the elementary step CHCHCHCHC* + O* → CCHCHCHC* + OH* on Ru(10-15) was studied in harmonic transition-state theory on optB88-vdW//rev-vdW-DF2 (remark: the same calculation in rev-vdW-DF2 missed its lab check on barriers), where its log10 of the forward rate constant in s⁻¹ (200 °C, per site at unit coverages) equals -1.9, its log10 of the forward rate constant in s⁻¹ (300 °C, per site at unit coverages) equals 0.7, its log10 of the forward rate constant in s⁻¹ (400 °C, per site at unit coverages) equals 2.5 and its log10 of the backward rate constant in s⁻¹ (300 °C, per site at unit coverages) equals -2.7.

Within ωB97M-V//r2SCAN+rVV10, the reaction O-H* + Hf(MeCp)2Me(OMe) → O-Hf(MeCp)2Me* + MeOH (Hf(MeCp)2Me(OMe) = methoxo(methyl)bis(methylcyclopentadienyl)hafnium) at a full inhibitor layer of butylphosphonic acid (bound by BuPO3H2 + OH* → PC4H10O3* + H2O; 3.3 per nm²), less one molecule per cell, on amorphous HfO2 with 6.7 OH per 100 Å² of surface (supercell area of 1.19 nm²) (remark: not checked against measurements; a product has no bond to the surface, and might desorb; one patch of a glass that a learned potential made) is found to have a reaction energy (from the separated reactants to the adsorbed products) of -0.59 eV and a reaction energy (from the separated reactants to the separated products) of 0.07 eV.

A C atom (bonded to 1 H at 1.11 Å and 3 Si at 1.82 to 1.86 Å; bonded to the added H; 1.4 Å into the 4H-SiC from the interface at the Si face (0001) of 4H-SiC) at a regular C-C bond with added H (charge 0; spin moment 1 μB; 1.0 Å into the 4H-SiC from the interface at the Si face (0001) of 4H-SiC) in a stack of model 4 of a 4H-SiC slab with SiO2-covered polar surfaces was studied in PBEsol ΔSCF on HSE06 geometries (remark: atoms' shifts narrowly missed their lab check; one small model of the interface; the mean of any spin-split line; the passivant doesn't stay bonded at the defect; the named bond stays whole, and another breaks), where its core-level C 1s binding-energy shift (relative to the mean line inside the 4H-SiC without the defect) equals -0.39 eV.

an isolated pair of neutral Kr and Tl atoms (lowest electronic state found) was studied in scalar-relativistic r2SCAN, where its highest occupied orbital energy (0.35 Å apart) equals -4.66 eV, its highest occupied orbital energy (0.4 Å apart) equals -2.84 eV, its highest occupied orbital energy (0.45 Å apart) equals -2.22 eV, its highest occupied orbital energy (0.5 Å apart) equals -3.09 eV, its highest occupied orbital energy (0.6 Å apart) equals -3.27 eV and its highest occupied orbital energy (0.7 Å apart) equals -2.84 eV.